detailed balance with unit sticking on r2SCAN+rVV10//rev-vdW-DF2 run on AlCp adsorbed on Al/Ni-terminated NiAl(110) (remark: the same calculation in rev-vdW-DF2 missed its lab check on binding energies) finished: desorption rate constant at 200 °C, log10(k/s⁻¹) = -13.4, desorption rate constant at 300 °C, log10(k/s⁻¹) = -8.3, desorption rate constant at 400 °C, log10(k/s⁻¹) = -4.7
detailed balance with unit sticking on optB88-vdW//rev-vdW-DF2 run on CH₃C(CH₃)O on the Si-terminated (021) facet of TiSi₂ in the C49 structure (axis convention a < c < b) (remark: the same calculation in rev-vdW-DF2 missed its lab check on binding energies; the surface itself rearranges) finished: desorption rate constant at 200 °C, log10(k/s⁻¹) = 2.7, desorption rate constant at 300 °C, log10(k/s⁻¹) = 5.5, desorption rate constant at 400 °C, log10(k/s⁻¹) = 7.4
detailed balance with unit sticking on RPBE//rev-vdW-DF2 run on CO2 adsorbed on Al-terminated θ-CuAl2(001) (remark: the same calculation in rev-vdW-DF2 missed its lab check on binding energies) finished: desorption rate constant at 200 °C, log10(k/s⁻¹) = 9.5, desorption rate constant at 300 °C, log10(k/s⁻¹) = 10.7, desorption rate constant at 400 °C, log10(k/s⁻¹) = 11.5
detailed balance with unit sticking on rev-vdW-DF2 run on CH₃CHO/W(110) (remark: this method missed its lab check on binding energies) finished: desorption rate constant at 200 °C, log10(k/s⁻¹) = -5.3, desorption rate constant at 300 °C, log10(k/s⁻¹) = -1.3, desorption rate constant at 400 °C, log10(k/s⁻¹) = 1.5
detailed balance with unit sticking on optB88-vdW//rev-vdW-DF2 run on NiCp2 adsorbed on Ni(111) (remark: the same calculation in rev-vdW-DF2 missed its lab check on binding energies) finished: desorption rate constant at 200 °C, log10(k/s⁻¹) = -0.1, desorption rate constant at 300 °C, log10(k/s⁻¹) = 2.9, desorption rate constant at 400 °C, log10(k/s⁻¹) = 4.9
detailed balance with unit sticking on optB88-vdW//rev-vdW-DF2 run on CpH adsorbed on Mo/N-terminated β-Mo2N(001) (remark: the same calculation in rev-vdW-DF2 missed its lab check on binding energies) finished: desorption rate constant at 200 °C, log10(k/s⁻¹) = -9.2, desorption rate constant at 300 °C, log10(k/s⁻¹) = -4.3, desorption rate constant at 400 °C, log10(k/s⁻¹) = -0.9
detailed balance with unit sticking on rev-vdW-DF2 run on CH3I adsorbed on Si-terminated tetragonal WSi2(112) (remark: this method missed its lab check on binding energies) finished: desorption rate constant at 200 °C, log10(k/s⁻¹) = 9.8, desorption rate constant at 300 °C, log10(k/s⁻¹) = 10.6, desorption rate constant at 400 °C, log10(k/s⁻¹) = 11.1
detailed balance with unit sticking on optB88-vdW//rev-vdW-DF2 run on CH4 adsorbed on Ru(10-15) (remark: the same calculation in rev-vdW-DF2 missed its lab check on binding energies) finished: desorption rate constant at 200 °C, log10(k/s⁻¹) = 10.8, desorption rate constant at 300 °C, log10(k/s⁻¹) = 11.2, desorption rate constant at 400 °C, log10(k/s⁻¹) = 11.5
detailed balance with unit sticking on optB88-vdW//rev-vdW-DF2 run on HI adsorbed on Mo(321) (remark: the same calculation in rev-vdW-DF2 missed its lab check on binding energies) finished: desorption rate constant at 200 °C, log10(k/s⁻¹) = 5.3, desorption rate constant at 300 °C, log10(k/s⁻¹) = 7.0, desorption rate constant at 400 °C, log10(k/s⁻¹) = 8.1
detailed balance with unit sticking on optB88-vdW//rev-vdW-DF2 run on SiO adsorbed on the (110) facet of Al₃Ta with Al as the terminating layer (remark: the same calculation in rev-vdW-DF2 missed its lab check on binding energies) finished: desorption rate constant at 200 °C, log10(k/s⁻¹) = -5.7, desorption rate constant at 300 °C, log10(k/s⁻¹) = -1.8, desorption rate constant at 400 °C, log10(k/s⁻¹) = 0.8
detailed balance with unit sticking on optB88-vdW//rev-vdW-DF2 run on Al/Ir-terminated IrAl(110) with adsorbed CH₄ (remark: the same calculation in rev-vdW-DF2 missed its lab check on binding energies) finished: desorption rate constant at 200 °C, log10(k/s⁻¹) = 11.2, desorption rate constant at 300 °C, log10(k/s⁻¹) = 11.3, desorption rate constant at 400 °C, log10(k/s⁻¹) = 11.4
detailed balance with unit sticking on rev-vdW-DF2 run on atomic F adsorbed on Al-terminated γ-TiAl(110) (remark: this method missed its lab check on binding energies) finished: desorption rate constant at 200 °C, log10(k/s⁻¹) = -42.0, desorption rate constant at 300 °C, log10(k/s⁻¹) = -32.2, desorption rate constant at 400 °C, log10(k/s⁻¹) = -25.2
detailed balance with unit sticking on optB88-vdW//rev-vdW-DF2 run on O₃/Pt(111) (remark: the same calculation in rev-vdW-DF2 missed its lab check on binding energies) finished: desorption rate constant at 200 °C, log10(k/s⁻¹) = -3.4, desorption rate constant at 300 °C, log10(k/s⁻¹) = 0.1, desorption rate constant at 400 °C, log10(k/s⁻¹) = 2.5
detailed balance with unit sticking on optB88-vdW//rev-vdW-DF2 run on Si-terminated MoSi₂(101̄1) slab (hexagonal bulk structure) with H₂O adsorbed (remark: the same calculation in rev-vdW-DF2 missed its lab check on binding energies) finished: desorption rate constant at 200 °C, log10(k/s⁻¹) = 12.1, desorption rate constant at 300 °C, log10(k/s⁻¹) = 12.7, desorption rate constant at 400 °C, log10(k/s⁻¹) = 13.0
detailed balance with unit sticking on RPBE//rev-vdW-DF2 run on dmbd adsorbed on Al-terminated RuAl(100), dmbd: 2,3-dimethylbutadiene (remark: the same calculation in rev-vdW-DF2 missed its lab check on binding energies) finished: desorption rate constant at 200 °C, log10(k/s⁻¹) = 8.8, desorption rate constant at 300 °C, log10(k/s⁻¹) = 10.4, desorption rate constant at 400 °C, log10(k/s⁻¹) = 11.5
detailed balance with unit sticking on rev-vdW-DF2 run on adsorbed Al(acac)(CH₃)₂ on cobalt (0001), acac: acetylacetonate (remark: this method missed its lab check on binding energies) finished: desorption rate constant at 200 °C, log10(k/s⁻¹) = 6.6, desorption rate constant at 300 °C, log10(k/s⁻¹) = 8.9, desorption rate constant at 400 °C, log10(k/s⁻¹) = 10.6
detailed balance with unit sticking on RPBE//rev-vdW-DF2 run on atomic Cl adsorbed on Sc/Si-terminated ScSi(010) (axes c < a < b) (remark: the same calculation in rev-vdW-DF2 missed its lab check on binding energies; the program warned about an electronic state) finished: desorption rate constant at 200 °C, log10(k/s⁻¹) = -33.0, desorption rate constant at 300 °C, log10(k/s⁻¹) = -24.8, desorption rate constant at 400 °C, log10(k/s⁻¹) = -19.0
detailed balance with unit sticking on rev-vdW-DF2 run on NH3 adsorbed on Si-terminated CoSi2(111) (remark: this method missed its lab check on binding energies) finished: desorption rate constant at 200 °C, log10(k/s⁻¹) = 7.2, desorption rate constant at 300 °C, log10(k/s⁻¹) = 8.6, desorption rate constant at 400 °C, log10(k/s⁻¹) = 9.6
detailed balance with unit sticking on rev-vdW-DF2 run on SiClF3 adsorbed on Si-terminated NbSi2(10-12) (remark: this method missed its lab check on binding energies) finished: desorption rate constant at 200 °C, log10(k/s⁻¹) = 13.3, desorption rate constant at 300 °C, log10(k/s⁻¹) = 13.6, desorption rate constant at 400 °C, log10(k/s⁻¹) = 13.8
detailed balance with unit sticking on rev-vdW-DF2 run on BH₂N(C(CH₃)(NCH₃))(CH₃) on Ir(111) (remark: this method missed its lab check on binding energies; a bond is so stretched that an adsorbate may be little more than its pieces; some starts fell apart, so it may be short-lived) finished: desorption rate constant at 200 °C, log10(k/s⁻¹) = -10.0, desorption rate constant at 300 °C, log10(k/s⁻¹) = -4.6, desorption rate constant at 400 °C, log10(k/s⁻¹) = -0.9
detailed balance with unit sticking on optB88-vdW//rev-vdW-DF2 run on Co/Si-terminated CoSi(100) with adsorbed CH₃I (remark: the same calculation in rev-vdW-DF2 missed its lab check on binding energies) finished: desorption rate constant at 200 °C, log10(k/s⁻¹) = 4.8, desorption rate constant at 300 °C, log10(k/s⁻¹) = 6.5, desorption rate constant at 400 °C, log10(k/s⁻¹) = 7.7
detailed balance with unit sticking on r2SCAN+rVV10//rev-vdW-DF2 run on SiI₃CH₂CHCH₂ adsorbed on the (010) surface of NiSi with mixed Ni/Si termination (lattice parameters b < a < c) (remark: the same calculation in rev-vdW-DF2 missed its lab check on binding energies) finished: desorption rate constant at 200 °C, log10(k/s⁻¹) = -8.3, desorption rate constant at 300 °C, log10(k/s⁻¹) = -3.4, desorption rate constant at 400 °C, log10(k/s⁻¹) = 0.1
detailed balance with unit sticking on r2SCAN+rVV10//rev-vdW-DF2 run on SiI₃CH₃ adsorbed on the (110) facet of Mo₃Si with Si as the terminating layer (remark: the same calculation in rev-vdW-DF2 missed its lab check on binding energies) finished: desorption rate constant at 200 °C, log10(k/s⁻¹) = -4.1, desorption rate constant at 300 °C, log10(k/s⁻¹) = -0.4, desorption rate constant at 400 °C, log10(k/s⁻¹) = 2.2
detailed balance with unit sticking on rev-vdW-DF2 run on Si₃H₈ adsorbed on Si-terminated MnP-type RhSi(011) (axes b < a < c) (remark: this method missed its lab check on binding energies; some starts fell apart, so it may be short-lived) finished: desorption rate constant at 200 °C, log10(k/s⁻¹) = 7.1, desorption rate constant at 300 °C, log10(k/s⁻¹) = 9.2, desorption rate constant at 400 °C, log10(k/s⁻¹) = 10.7
detailed balance with unit sticking on r2SCAN+rVV10//rev-vdW-DF2 run on SiH₃I adsorbed on Si-terminated PtSi(011) (axes b < a < c) (remark: the same calculation in rev-vdW-DF2 missed its lab check on binding energies) finished: desorption rate constant at 200 °C, log10(k/s⁻¹) = 10.2, desorption rate constant at 300 °C, log10(k/s⁻¹) = 11.1, desorption rate constant at 400 °C, log10(k/s⁻¹) = 11.6
detailed balance with unit sticking on RPBE//rev-vdW-DF2 run on CH₂CCH₂ on Ni-terminated δ-Ni₂Si(100), axes b < a < c (remark: the same calculation in rev-vdW-DF2 missed its lab check on binding energies) finished: desorption rate constant at 200 °C, log10(k/s⁻¹) = 8.6, desorption rate constant at 300 °C, log10(k/s⁻¹) = 10.1, desorption rate constant at 400 °C, log10(k/s⁻¹) = 11.1
detailed balance with unit sticking on r2SCAN+rVV10//rev-vdW-DF2 run on Al/Rh-terminated RhAl(110) with adsorbed CH₂NH (remark: the same calculation in rev-vdW-DF2 missed its lab check on binding energies) finished: desorption rate constant at 200 °C, log10(k/s⁻¹) = 2.2, desorption rate constant at 300 °C, log10(k/s⁻¹) = 4.9, desorption rate constant at 400 °C, log10(k/s⁻¹) = 6.7
detailed balance with unit sticking on rev-vdW-DF2 run on HCHO adsorbed on Al-terminated Al3Ti(110) (remark: this method missed its lab check on binding energies) finished: desorption rate constant at 200 °C, log10(k/s⁻¹) = 1.2, desorption rate constant at 300 °C, log10(k/s⁻¹) = 4.0, desorption rate constant at 400 °C, log10(k/s⁻¹) = 5.9
detailed balance with unit sticking on rev-vdW-DF2 run on SiCl₃I adsorbate on the Si termination of TiSi(210) (axis convention b < c < a) (remark: this method missed its lab check on binding energies) finished: desorption rate constant at 200 °C, log10(k/s⁻¹) = 8.3, desorption rate constant at 300 °C, log10(k/s⁻¹) = 9.7, desorption rate constant at 400 °C, log10(k/s⁻¹) = 10.6
detailed balance with unit sticking on optB88-vdW//rev-vdW-DF2 run on cyclo-CH₂CH₂CH₂CH₂CH₂/Al₃Sc(111) (Al/Sc termination) (remark: the same calculation in rev-vdW-DF2 missed its lab check on binding energies) finished: desorption rate constant at 200 °C, log10(k/s⁻¹) = 11.1, desorption rate constant at 300 °C, log10(k/s⁻¹) = 11.9, desorption rate constant at 400 °C, log10(k/s⁻¹) = 12.5
detailed balance with unit sticking on rev-vdW-DF2 run on CH2NH adsorbed on Si-terminated IrSi(011) (axes b < a < c) (remark: this method missed its lab check on binding energies) finished: desorption rate constant at 200 °C, log10(k/s⁻¹) = 0.9, desorption rate constant at 300 °C, log10(k/s⁻¹) = 3.8, desorption rate constant at 400 °C, log10(k/s⁻¹) = 5.9
detailed balance with unit sticking on optB88-vdW//rev-vdW-DF2 run on BH₂N(C(CH₃)(NCH(CH₃)₂))(CH(CH₃)₂) adsorbed on the Cu(111) surface (remark: the same calculation in rev-vdW-DF2 missed its lab check on binding energies) finished: desorption rate constant at 200 °C, log10(k/s⁻¹) = 8.2, desorption rate constant at 300 °C, log10(k/s⁻¹) = 10.2, desorption rate constant at 400 °C, log10(k/s⁻¹) = 11.6